silicon (Si), Ge-Cu pair (Ge_Si–Cu_i), charge 0, spin 1/2, about C2v symmetry, nucleus: Si with 4 Si at 2.35 to 2.39 Å and 1 Cu at 2.42 Å, 2.42 Å from the atom with the most spin, mean of 2 alike
functional: PBEsol on HSE06 geometries
remark: probably depends on the cell's size; the isotropic part lacks core polarization
Fermi-contact hyperfine coupling a for silicon-29: -28.4 MHz
A_dip(²⁹Si) (A∥ = A_iso + 2A_dip): 0.09 MHz

3C-silicon carbide, Ag on the Si site (Ag_Si), 3C polytype, charge +1, spin 1, about C3v symmetry, nucleus: Si with 4 C at 1.87 to 1.89 Å, 3.76 Å from the atom with the most spin, mean of 3 alike
functional: r2SCAN on HSE06 geometries
remark: the isotropic part lacks core polarization
Fermi-contact hyperfine coupling a for silicon-29: -2.76 MHz
A_dip(²⁹Si) (A∥ = A_iso + 2A_dip): -0.30 MHz

beta-silicon nitride, C-Ge pair (C_Si–Ge_Si), charge +1, spin 1/2, about C1 symmetry, nucleus: Si with 4 N at 1.72 to 1.73 Å, 1.72 Å from the atom with the most spin
functional: hybrid DFT (HSE06)
remark: the isotropic part lacks core polarization
Fermi-contact hyperfine coupling a for silicon-29: 30.4 MHz
A_dip(²⁹Si) (A∥ = A_iso + 2A_dip): 0.70 MHz

zinc-blende SiGe, B-F pair (B_Ge–F_i), an ordered alloy, charge -1, spin 1/2, about Cs symmetry, nucleus: Si with 4 Ge at 2.36 to 2.41 Å, 2.36 Å from the atom with the most spin, mean of 2 alike
functional: hybrid DFT (HSE06)
remark: this charge is never the stable one; probably depends on the cell's size; the isotropic part lacks core polarization
Fermi-contact hyperfine coupling a for silicon-29: -76.5 MHz
A_dip(²⁹Si) (A∥ = A_iso + 2A_dip): -3.02 MHz